Calculated properties

| crystal | system | method | remark | result |
|---|---|---|---|---|
| the aqueous reaction H4F2N2Si2 (SMILES F[Si]1(F)N[SiH2]N1) + H3PO4 → SiF2(NHSiH2NH2)(OP(O)(OH)2) | undissociated molecules at 1 mol/L in pure water, no explicit solvent | DLPNO-CCSD(T)/CBS//B3LYP-D4 plus ωB97M-V/SMD solvation | checked against only a few measurements | Gibbs free energy of reaction at 25 °C -113.4 kJ/mol |
| the aqueous reaction SiHF2(SiH3) + S(O)2(OH)(OOH) → SiHF2(OSiH3) + H2SO4 | undissociated molecules at 1 mol/L in pure water, no explicit solvent | DLPNO-CCSD(T)/CBS//B3LYP-D4 plus ωB97M-V/SMD solvation | checked against only a few measurements | Gibbs free energy of reaction at 25 °C -583.8 kJ/mol |
| the aqueous reaction NH2OH + Ge(OH)3(GeH3) → Ge(OH)3(ONH2) + GeH4 | undissociated molecules at 1 mol/L in pure water, no explicit solvent | ωB97M-V/C-PCM//B3LYP-D4 | checked against only a few measurements | Gibbs free energy of reaction at 25 °C -4.6 kJ/mol |
| aqueous-phase reaction between NH2OH and GeH(GeH3)3 forming Ge(GeH3)3(ONH2) and H2 | 1 M in pure H2O, no dissociation, no explicit solvent waters | LC-ωPBE-D3(BJ)/SMD//B3LYP-D4 | checked against only a few measurements | Gibbs free energy of reaction at 25 °C 19.5 kJ/mol |
| transformation of W(O)2(OH)(NHW(O)2(OH)) into W(O)2(OH)(OP(O)(OH)2) by aqueous H3PO4 with release of W(O)2(OH)(NH2) | 1 M in pure H2O, no dissociation, no explicit solvent waters | r2SCAN-D4/SMD//B3LYP-D4 | checked against only a few measurements | Gibbs free energy of reaction at 25 °C -41.3 kJ/mol |
| the aqueous reaction SiF(OH)2(CH3) + S(O)2(OH)(OOH) → SiF(OH)2(OCH3) + H2SO4 | undissociated molecules at 1 mol/L in pure water, no explicit solvent | PBE0-D3(BJ)/SMD//B3LYP-D4 | checked against only a few measurements | Gibbs free energy of reaction at 25 °C -336.7 kJ/mol |
| the aqueous reaction H3PO4 + SiF3(OHf(OH)3) → SiF3(OP(O)(OH)2) + Hf(OH)4 | undissociated molecules at 1 mol/L in pure water, no explicit solvent | LC-ωPBE-D3(BJ)/SMD//B3LYP-D4 | checked against only a few measurements | Gibbs free energy of reaction at 25 °C 53.6 kJ/mol |
| aqueous-phase reaction between HF and SiF(OH)(GeH3)2 forming SiF2(OH)(GeH3) and GeH4 | 1 M in pure H2O, no dissociation, no explicit solvent waters | PBE0-D3(BJ)/SMD//B3LYP-D4 | checked against only a few measurements; the continuum hydrates HF too weakly | Gibbs free energy of reaction at 25 °C -124.4 kJ/mol |
| aqueous-phase reaction between Si(NH2)3(SiH3) and H2O forming Si(OH)(NH2)3 and SiH4 | 1 M in pure H2O, no dissociation, no explicit solvent waters | ωB97M-V/SMD//B3LYP-D4 | checked against only a few measurements | Gibbs free energy of reaction at 25 °C -127.9 kJ/mol; electronic energy difference ΔEel (products minus reactants) -118.9 kJ/mol |
| the aqueous reaction HF + SiF3(C(SiH3)3) → SiF4 + SiH3(CH(SiH3)2) | undissociated molecules at 1 mol/L in pure water, no explicit solvent | r2SCAN-D4/SMD//B3LYP-D4 | checked against only a few measurements; the continuum hydrates HF too weakly | Gibbs free energy of reaction at 25 °C -102.6 kJ/mol |
| the aqueous reaction HF + Sc(OH)2(NHScF(OH)(H2O))(H2O) → Sc(OH)2(NH2)(H2O) + ScF2(OH)(H2O) | undissociated molecules at 1 mol/L in pure water, no explicit solvent | ωB97M-V/C-PCM//B3LYP-D4 | checked against only a few measurements | Gibbs free energy of reaction at 25 °C -110.2 kJ/mol |
| aqueous-phase reaction between Si(CH3)3(NHSiH3) and H2O2 forming Si(CH3)3(OOH) and SiH3(NH2) | 1 M in pure H2O, no dissociation, no explicit solvent waters | DLPNO-CCSD(T)/CBS//B3LYP-D4 plus ωB97M-V/SMD solvation | checked against only a few measurements | Gibbs free energy of reaction at 25 °C -25.9 kJ/mol |
| aqueous-phase reaction between HF and SiF3(SiH2F) forming SiH3F and SiF4 | 1 M in pure H2O, no dissociation, no explicit solvent waters | r2SCAN-D4/SMD//B3LYP-D4 | checked against only a few measurements; the continuum hydrates HF too weakly | Gibbs free energy of reaction at 25 °C -148.9 kJ/mol |
| aqueous reaction H2O + H16GeOSi9 (SMILES O[Si]12[SiH2][SiH]3[SiH2][SiH]([SiH2][SiH]([SiH2]3)[GeH2]1)[SiH2]2) → H18GeO2Si9 (SMILES O[Si]1(O)[SiH2][SiH]2[SiH2][SiH]([GeH3])[SiH2][SiH]([SiH2]2)[SiH2]1) | 1 M in pure H2O, no dissociation, no explicit solvent waters | LC-ωPBE-D3(BJ)/SMD//B3LYP-D4 | checked against only a few measurements | Gibbs free energy of reaction at 25 °C -30.0 kJ/mol |
| reaction between H2O2 and Si(OH)3(SiH(SiH3)2) forming H2O and Si(OH)3(OSiH(SiH3)2) in aqueous solution | 1 M in pure H2O, no dissociation, no explicit solvent waters | ωB97M-V/SMD//B3LYP-D4 | checked against only a few measurements | Gibbs free energy of reaction at 25 °C -519.7 kJ/mol; electronic energy difference ΔEel (products minus reactants) -538.6 kJ/mol |
| aqueous reaction S(O)2(OH)(OOH) + H16Si10 (SMILES [SiH2]1[SiH]2[SiH2][SiH]3[SiH2][SiH]1[SiH2][SiH]([SiH2]2)[SiH2]3) → H2SO4 + H16OSi10 (SMILES O[Si]12[SiH2][SiH]3[SiH2][SiH]([SiH2][SiH]([SiH2]3)[SiH2]1)[SiH2]2) | 1 M in pure H2O, no dissociation, no explicit solvent waters | DLPNO-CCSD(T)/CBS//B3LYP-D4 plus ωB97M-V/SMD solvation | checked against only a few measurements | Gibbs free energy of reaction at 25 °C -424.2 kJ/mol |
| aqueous-phase reaction between NH2OH and GeH(SiH3)3 forming GeH(ONH2)(SiH3)2 and SiH4 | 1 M in pure H2O, no dissociation, no explicit solvent waters | LC-ωPBE-D3(BJ)/SMD//B3LYP-D4 | checked against only a few measurements | Gibbs free energy of reaction at 25 °C 22.0 kJ/mol |
| aqueous reaction H10F2N4Si4 (SMILES F[Si]1(F)N[SiH2]N[SiH2]N[SiH2]N1) + H3PO4 → SiF2(OP(O)(OH)2)(NHSiH2NHSiH2NHSiH2NH2) | 1 M in pure H2O, no dissociation, no explicit solvent waters | PBE0-D3(BJ)/SMD//B3LYP-D4 | checked against only a few measurements | Gibbs free energy of reaction at 25 °C -43.5 kJ/mol |
| the aqueous reaction CH3C(O)OOH + SiF3(SbH2) → CH3COOH + SiF3(OSbH2) | undissociated molecules at 1 mol/L in pure water, no explicit solvent | DLPNO-CCSD(T)/CBS//B3LYP-D4 plus ωB97M-V/SMD solvation | checked against only a few measurements | Gibbs free energy of reaction at 25 °C -446.0 kJ/mol |
| reaction H2O + Ti(OH)3(OTiF2(OH)) → TiF2(OH)2 + Ti(OH)4 in aqueous solution | 1 M in pure H2O, no dissociation, no explicit solvent waters | LC-ωPBE-D3(BJ)/SMD//B3LYP-D4 | checked against only a few measurements | Gibbs free energy of reaction at 25 °C 11.8 kJ/mol |
| the aqueous reaction CH3C(O)OOH + SiH2(OH)(GeH3) → CH3COOH + SiH(OH)2(GeH3) | undissociated molecules at 1 mol/L in pure water, no explicit solvent | ωB97M-V/SMD//B3LYP-D4 | checked against only a few measurements | Gibbs free energy of reaction at 25 °C -441.1 kJ/mol; electronic energy difference ΔEel (products minus reactants) -450.4 kJ/mol |
| aqueous-solution reaction SiF3(Si(GeH3)2(SiH3)) + H2O2 ⇌ SiF3(OSi(GeH3)2(SiH3)) + H2O, read left to right | 1 M in pure H2O, no dissociation, no explicit solvent waters | ωB97M-V/SMD//B3LYP-D4 | checked against only a few measurements | Gibbs free energy of reaction at 25 °C -499.6 kJ/mol; electronic energy difference ΔEel (products minus reactants) -513.7 kJ/mol |
| aqueous reaction S(O)2(OH)(OOH) + H16O2Si10 (SMILES O[Si]1(O)[SiH]2[SiH2][SiH]3[SiH2][SiH]([SiH2]2)[SiH2][SiH]1[SiH2]3) → H2SO4 + H16O3Si10 (SMILES O[Si]1(O)O[SiH]2[SiH2][SiH]3[SiH2][SiH]([SiH2]2)[SiH2][SiH]1[SiH2]3) | 1 M in pure H2O, no dissociation, no explicit solvent waters | DLPNO-CCSD(T)/CBS//B3LYP-D4 plus ωB97M-V/SMD solvation | checked against only a few measurements | Gibbs free energy of reaction at 25 °C -542.3 kJ/mol |
| aqueous-phase reaction between HCl and GeH(OH)(SiH3)2 forming H2O and GeHCl(SiH3)2 | 1 M in pure H2O, no dissociation, no explicit solvent waters | r2SCAN-D4/SMD//B3LYP-D4 | checked against only a few measurements | Gibbs free energy of reaction at 25 °C -55.8 kJ/mol |
| aqueous-phase reaction between H3PO4 and Sn(OH)(OSnOH) forming P(O)(OH)2(OSnOH) and Sn(OH)2 | 1 M in pure H2O, no dissociation, no explicit solvent waters | LC-ωPBE-D3(BJ)/SMD//B3LYP-D4 | checked against only a few measurements | Gibbs free energy of reaction at 25 °C -48.9 kJ/mol |
| the aqueous reaction SiH2(CH3)2 + H2O → SiH(OH)(CH3)2 + H2 | undissociated molecules at 1 mol/L in pure water, no explicit solvent | LC-ωPBE-D3(BJ)/SMD//B3LYP-D4 | checked against only a few measurements | Gibbs free energy of reaction at 25 °C -68.9 kJ/mol |
| H2O + In(OH)2(OInCl2(H2O))(H2O) → InCl2(OH)(H2O) + In(OH)3(H2O) in aqueous solution | 1 M in pure H2O, no dissociation, no explicit solvent waters | LC-ωPBE-D3(BJ)/SMD//B3LYP-D4 | checked against only a few measurements | Gibbs free energy of reaction at 25 °C 46.3 kJ/mol |
| aqueous-phase reaction between H2O and GeF3(NH2) forming NH3 and GeF3(OH) | 1 M in pure H2O, no dissociation, no explicit solvent waters | ωB97M-V/SMD//B3LYP-D4 | checked against only a few measurements | Gibbs free energy of reaction at 25 °C -2.9 kJ/mol; electronic energy difference ΔEel (products minus reactants) 6.3 kJ/mol |
| aqueous-phase reaction between CH3C(O)OOH and SiF3(SiH2PH2) forming CH3COOH and SiF3(OSiH2PH2) | 1 M in pure H2O, no dissociation, no explicit solvent waters | PBE0-D3(BJ)/SMD//B3LYP-D4 | checked against only a few measurements | Gibbs free energy of reaction at 25 °C -513.5 kJ/mol |
| aqueous-phase reaction between H2O and Zn(OH)(SeH)(H2O)2 forming Zn(OH)2(H2O)2 and SeH2 | 1 M in pure H2O, no dissociation, no explicit solvent waters | LC-ωPBE-D3(BJ)/SMD//B3LYP-D4 | checked against only a few measurements | Gibbs free energy of reaction at 25 °C 65.1 kJ/mol |
| the aqueous reaction NH2OH + Ge(OH)3(SiH3) → Ge(OH)3(ONH2) + SiH4 | undissociated molecules at 1 mol/L in pure water, no explicit solvent | ωB97M-V/SMD//B3LYP-D4 | checked against only a few measurements | Gibbs free energy of reaction at 25 °C -17.9 kJ/mol; electronic energy difference ΔEel (products minus reactants) -11.9 kJ/mol |
| aqueous-phase reaction between Br2 and Zn(OH)(TeH)(H2O)2 forming TeHBr and ZnBr(OH)(H2O)2 | 1 M in pure H2O, no dissociation, no explicit solvent waters | ωB97M-V/SMD//B3LYP-D4 | checked against only a few measurements | Gibbs free energy of reaction at 25 °C -168.8 kJ/mol; electronic energy difference ΔEel (products minus reactants) -168.6 kJ/mol |